First-principles data

outward diffusion of N at the stepped Ru(10-15) surface, 1.0 N atoms/nm², from its most stable site up to 2.15 Å deep to that on the surface | rev-vdW-DF2 + harmonic transition-state theory (remark: this method missed its lab check; almost no barrier, so only a formal rate) | log₁₀(k/s⁻¹) at 200 °C: 12.7 | log₁₀(k/s⁻¹) at 300 °C: 12.8 | log₁₀(k/s⁻¹) at 400 °C: 12.8